Computed values

| compound | space group | system | functional | result |
|---|---|---|---|---|
| ZrCo2SiGe | Cmmm | superlattice with 1/1 periodicity | r²SCAN | density of states within about 0.4 eV of the Fermi level 0.565 states/eV per atom |
| ordered Zr4CuAs0.5P0.5 | P422 | superlattice with 1/1 periodicity | GGA-PBEsol | volume 18.6 Å³ per atom |